First-principles data

[B1WC] Y2ScGaN4 [R3m]: computed Eg (direct) = 2.445 eV
[BLYP] Y₂In₃Ga₃N₈ [P3m1]: computed Eg (direct) = 0.647 eV
[DFT-HSE06] LiCdSeI [R3m]: computed Eg (direct) = 2.324 eV, harmonic average of the effective mass of holes over crystal directions = 0.384 m_e
[B3LYP] GaAl₂B₂N₅ [Cm], +1.8% shear strain between [001] and [010]: computed Eg (direct) = 4.973 eV
[BEEF-vdW] InVO₄-V: computed Eg (direct) = 1.550 eV
[HSE06+D3(BJ)] 3R-WS₂, -1.2% uniaxial strain along [1-100]: computed Eg (direct) = 2.405 eV [measured: unstrained WS2 (3R, R3m): smallest direct gap = 2.06 eV (77 K, A exciton transition energy, exciton binding not added)]
[DSH] delafossite AgAlO2 [R-3m]: computed Eg (direct) = 4.952 eV
[TASK] CaMgTe2 [R-3m]: computed Eg (direct) = 3.963 eV